First-principles data

- the reaction CCHCHCCHCHC* → CCHCHCCHCC* + H* on Rh(211): r²SCAN+rVV10//rev-vdW-DF2 (remark: not checked against measurements; the slab's lower magnetic state isn't used) energy of reaction with all species adsorbed separately 0.53 eV
- bare Mo(110), Mo(CO)6 adsorbed on a full inhibitor layer of ethanethiol (bound by EtSH → C2H5S* + ½ H2; 5.9 per nm²), 1.54 nm² cell, gas at 10 Pa: transition-state theory on r²SCAN+rVV10 (remark: not checked against measurements; with estimated vibrations) lg θeq for molecular adsorption at 250 °C, with no reactions considered -8.9
- amorphous SiO2 with 4.1 OH groups/nm², intact adsorbed HNMe2, coverage 0.69 per nm²: r²SCAN on r²SCAN+rVV10 geometries (remark: one small patch, and a learned potential made the glass; the surface is metastable, as it has a lower form; at best metastable, as a reacted form is lower) vacuum-level shift upon adsorption (vs. the adsorbate-free surface) -0.40 eV
- magnesium-doped HfO2 in the polar Pca2_1 phase, Mg on 3.12% of cation sites with compensating V_O on 1.56% of O sites, (111) film at -2% biaxial strain, one quasi-random Hf31MgO63 cell, uniform polarization reversal with the polar and spacer layers swapping roles: r²SCAN+rVV10 average volume per cation in the transition-state structure 33.03 Å3, calculated energy gap (at the transition state) 4.54 eV
- gaseous Ti(OtBu), name: (tert-butoxo)titanium: B2GP-PLYP-D3(BJ)//ωB97X-D3(BJ) (remark: not checked against measurements; a ground state's spin is unsure; spin-contaminated) ionisation energy (vertical) 5.85 eV, adiabatic IP (cation undergoes rearrangement) 6.00 eV, vertical EA 0.48 eV, adiabatic electron affinity EA_ad 0.73 eV
- single gas-phase pair of neutral Y and Sb atoms, lowest electronic state found, relative to the separate atoms: scalar-relativistic LDA (remark: not checked against measurements) V(r = 1.3 Å) 73.63 eV, V(r = 1.4 Å) 49.71 eV, V(r = 1.5 Å) 33.39 eV, V(r = 1.6 Å) 21.95 eV, V(r = 1.8 Å) 8.623 eV, V(r = 2 Å) 1.712 eV
- amorphous oxide with a metal composition of In:Ga:Zn = 3:1:1, O atom (bonded to 3 In and 1 Zn; 3.01 Å from the defect) at an O vacancy holding two H (charge 0; as two H on metals; the missing O was bonded to 3 In and 1 Ga; nearest metals Ga at 1.8 Å, In at 2.3 Å, In at 2.7 Å, In at 2.7 Å and In at 3.4 Å): HSE06 on r²SCAN geometries (remark: such values missed their lab check; a learned potential made the glass; the sign means little, as η is near 1) C_Q(¹⁷O) -3.18 MHz
- H/Si(111) at 1 ML coverage (one H atop each surface Si), band of the antisymmetric C-H stretch of CH3 bonded to Si (6 modes per cell) at the reacting site after the step Si-H* + SiMe3(NMe2) → Si-SiMe3* + HNMe2, 1.2 nm² cell: rev-vdW-DF2 (remark: not checked against measurements; the product may have lower forms) out-of-plane IR intensity per cell 16 km/mol
- cristobalite-like GeSe2 (No. 122), substitutional silicon on the selenium site: DFT-HSE06 (remark: the host's gap may be too narrow) (2+/0) defect level above the top of the valence band 0.60 eV, (2+/0) defect level below the bottom of the conduction band 1.88 eV, (0/2-) defect level above the top of the valence band 1.55 eV, (0/2-) defect level below the bottom of the conduction band 0.92 eV
- NbC (No. 225), Mo_i diffusion: RPBE on r²SCAN geometries (remark: not checked against measurements; the ideal crystal is unstable in this method) 3D migration barrier 0.30 eV, solution energy at the highest saddle point, relative to bulk Mo 9.38 eV
- interstitial H in the near-interface region of the Al2O3/GaN(0001) system, 0.8 Å into the GaN from interface 2, the N face, (000-1), of GaN against Al2O3, bonded to 1 N at charge +1, bonded to 3 Al at charge -1: DFT-HSE06 (remark: one site in one model; its depth differs with its charge; this method missed its lab check; includes rebonding) offset ΔQ of the potential energy minima in the configuration coordinate diagram, +1/-1 6.8 amu^½ Å
- wurtzite AlN with Sc on 25% of the cation sites, (0001) film at +2% biaxial strain, one quasi-random Al36Sc12N48 cell: DFT-r2SCAN (remark: not checked against measurements) clamped static relative permittivity perpendicular to the c axis 9.40, static dielectric constant along c at fixed strain 13.36
- dissociation of adsorbed MoOI into MoO* and I* on Si-terminated t-MoSi2(112) (tetragonal): harmonic transition-state theory on RPBE//rev-vdW-DF2 log10 of the forward rate constant in s⁻¹ at 200 °C 7.7, log10 of the forward rate constant in s⁻¹ at 300 °C 8.5, log10 of the forward rate constant in s⁻¹ at 400 °C 9.1, log10 of the reverse rate constant in s⁻¹ at 300 °C, per site at unit coverages 9.7
- Al on Ta's site in a stack of amorphous Al2O3 between TaN(001) electrodes with 4.8 more O per nm², in the electrode's outer plane at interface 1, at a site bonded to 5 N + 1 O, 8.0×10¹³ per cm²: LAK (remark: one site in one model; only its sign was checked against measurements) ΔSBH for electrons (positive = increase in effective work function) -0.05 eV
- gas-phase electron-impact dissociative ionization CoCl2(AsH3) + e⁻ → AsH3⁺ + CoCl2 + 2e⁻: ωB97M-V//ωB97X-D3(BJ) (remark: not checked against measurements) thermochemical threshold Eth(0 K) 10.21 eV
- CHCCHC(ads) → 2 CHC(ads) on Ru(0001) with 3.9 preadsorbed O atoms per nm², 1.02 nm² cell: rev-vdW-DF2 (remark: not checked against measurements) energy of reaction with all species adsorbed separately 0.51 eV
- In-Ga-O in the amorphous phase (In:Ga at. ratio 1:5), Ga atom (bonded to 4 O; 3.71 Å from the defect) at interstitial H (charge +1; as a hydroxyl; nearest metals Ga at 2.4 Å, Ga at 2.5 Å, In at 2.7 Å, Ga at 2.8 Å and Ga at 3.0 Å): DFT-r2SCAN (remark: not checked against measurements; a learned potential made the glass; without the cell's charged background, about 0.2 eV higher per unit of positive charge; with the core hole its sign may differ) initial-state Ga 1s core-level binding energy shift relative to the Ga average in the defect-free film 0.15 eV, initial-state Ga 1s core-level shift (CLS) from the same atom's binding energy in the pristine structure 0.04 eV
- the second transition state in the aqueous cleavage of the Si-B bond of Si(OH)3-BH3⁻ (a cluster model of boron-doped silicon) by HF, 3 further explicit waters, etchant at 1 mol/L, direct path with no adduct; at this point: Si-F forms and Si-B breaks: B3LYP-D4/C-PCM length of the Si–B bond to the leaving group 2.606 angstrom, imaginary frequency magnitude 167 cm⁻¹, length of the forming Si–F bond 2.456 angstrom, angle between the incoming and leaving groups at the reaction center 174 °
- gas-phase dissociative electron attachment e⁻ + ZnH(vinyl) → Zn(vinyl) + H⁻: PBE0-D3(BJ)//ωB97X-D3(BJ) (remark: not checked against measurements) thermochemical threshold Eth(0 K) 2.67 eV
- low-density amorphous InGaZnO4 (5.24 g/cm³), O atom (bonded to 1 In and 3 Zn at 1.96 to 2.14 Å), defect-free, quenched sample 4: LAK on r²SCAN geometries (remark: such values missed their lab check; a learned potential made the glass) C_Q(¹⁷O) 2.07 MHz
- clean Ge(001)-2x1, neutral Sb atom on Ge's site, 1.28 nm² cell: HSE06-D3(BJ)//r²SCAN+rVV10 (remark: r2SCAN+rVV10 missed its lab check) segregation energy from layer 9 to the surface layer, negative if favorable -1.11 eV, ΔE_seg (L9 → L2), <0 favourable -0.59 eV, segregation energy from layer 9 to layer 3 (between dimer rows), negative if favorable -0.41 eV, ΔE_seg (L9 → L3, sub-dimer-row site), <0 favourable -0.36 eV, E_seg(9→4), inter-row site, negative = favourable -0.37 eV, energy of the atom in the fourth layer under a dimer row relative to the ninth layer -0.33 eV
- O loss from CH3C(O)2CHC(CH3)O* to give acac* + O* on Ir(111), acac: acetylacetonate: r²SCAN+rVV10//rev-vdW-DF2 (remark: not checked against measurements) energy of reaction with all species adsorbed separately -0.15 eV
- C49 ZrSi2(001) / 4 atomic planes of hcp Ru(0001) / C49 ZrSi2(001) junction, listed from the bottom up, matched at 4:17:4 surface cells, strained by up to 2.5%, each crystal's close-packed rows turned from the last one's by 10° then 10°: DFT-PBEsol (remark: the same calculation in r2SCAN missed its lab check; an idealized interface) Wa(Ru/top ZrSi2) 3.86 J m⁻²
- substitutional Ge on the S site in freestanding 2H-WS2 monolayer: DFT-HSE06 (remark: a lower bound, as the guest's own compounds aren't counted; not checked against measurements) defect formation energy in the neutral charge state, W-rich limit, bulk diamond-cubic Ge as the Ge reservoir 2.41 eV, defect formation energy in the neutral charge state, S-rich limit, bulk diamond-cubic Ge as the Ge reservoir 3.78 eV
- perovskite-phase SrTiO3 with Ca occupying 4 of the Sr sites in 8 formula units, one quasi-random cell, (001) film clamped to the lattice of LaNiO3, space group Pm: DFT (LDA) (remark: not checked against measurements; for one orientation of the dopants) ½(σ11 + σ22) in the film plane (positive when tensile) -5.6 GPa, applied biaxial strain (positive for tension) -1.67 %
- Ga2O3 with an amorphous structure, Ga atom (neighbours O at 1.82, 1.85, 1.88 and 1.88 Å; nearest metal Ga at 2.90 Å; 3.18 Å from the defect) at an O vacancy holding one H (charge 0; as H on metal; the missing O was bonded to 3 Ga; nearest metals Ga at 1.8 Å, Ga at 1.8 Å, Ga at 2.5 Å, Ga at 3.1 Å and Ga at 3.4 Å): LAK on r²SCAN geometries (remark: not checked against measurements; a learned potential made the glass; the isotropic part lacks core polarization; this form is never the stable one in HSE06) Ga-69 isotropic HFCC 89.0 MHz, ⁶⁹Ga hyperfine tensor principal component with the smallest absolute value 84.0 MHz, intermediate-magnitude ⁶⁹Ga A-tensor principal component 85.0 MHz, largest-magnitude principal value of the ⁶⁹Ga hyperfine tensor 97.0 MHz
- diffusion of the Al vacancy along the coincidence interface of Al3Sc(111) with two sheets of graphene, matched at 3:16 surface cells, rotated by 30°, graphene strained by 1.8% and 1.8%: r²SCAN+rVV10 (remark: the same calculation in r2SCAN missed its lab check; an idealized interface) diffusion barrier along [10-1] 1.36 eV, diffusion barrier along [-12-1] 1.36 eV, minimum migration barrier over directions, relative to the bulk value 0.31 eV, migration barrier in the easiest direction minus the bulk's, plus the segregation energy -0.01 eV
- the asymmetric 50.1° grain boundary (2 -3 0)/(-2 8 -7) (Σ39) in fluorite CoSi2: PBEsol + Landauer transport (remark: the same calculation in r2SCAN missed its lab check on pure metals' clean boundaries; a lower structure may exist) area-normalized resistance 1.95 fΩ m², average electron reflection coefficient, incident from the (2 -3 0) grain 61.1 %, average electron reflection coefficient, incident from the (-2 8 -7) grain 61.3 %, conductance per area from the Landauer formula 0.3143 ×10¹⁵ S/m²
- gas-phase dissociation InMe(PH3) → InMe + PH3: r²SCAN-D4//ωB97X-D3(BJ) (remark: not checked against measurements) bond dissociation energy at 0 K 0.17 eV
- amorphous oxide with a metal composition of In:Ga:Zn = 4:2:3, Zn atom (bonded to 5 O; 2.55 Å from the defect) at interstitial H (charge -1; as a hydroxyl; nearest metals Zn at 2.3 Å, Zn at 2.5 Å, Zn at 2.7 Å, In at 2.7 Å and In at 2.8 Å): LAK on r²SCAN geometries (remark: such values missed their lab check; a learned potential made the glass; it may ionize in a larger cell; metals trap two of the electrons, and in HSE06 such forms are almost never as stable as charge +1) ⁶⁷Zn quadrupole coupling constant (C_Q) 39.4 MHz
- ZrO2 (Pca21), P on Zr's site: DFT-HSE06 nearest-neighbor P-O distance (charge state +1) 1.54 angstrom, P displacement from the ideal lattice site, charge state +1 0.79 angstrom, nearest-neighbor P-O distance (charge state -1) 1.64 angstrom, P displacement from the ideal lattice site, charge state -1 0.61 angstrom
- single gas-phase pair of neutral Hf and Pb atoms, lowest electronic state found, head-on collision, by centre-of-mass energy: scalar-relativistic r²SCAN (remark: not checked against measurements; lacks spin-orbit coupling, which matters here) classical turning point at 1 eV 2.125 angstrom, classical turning point at 3 eV 2.023 angstrom, classical turning point at 10 eV 1.824 angstrom, classical turning point at 30 eV 1.580 angstrom, classical turning point at 100 eV 1.285 angstrom